DFT results

The recoil ejection of HfCl from the surface of originally bare monoclinic HfO$_{2}$($\bar{1}$11) to which HCl has been added at 0.8 per nm² (outward kick normal to the surface on all of HfCl including shared ligands, 6 Hf-O and 2 Cl-Hf bonds to the surface, Hf 1.82 Å below the highest atom, A = 1.31 nm², T = 0 K) was studied in DFT (r2SCAN), where its average net atomic charge (Bader) per O atom bonded to it before the recoil is applied equals -1.28 e.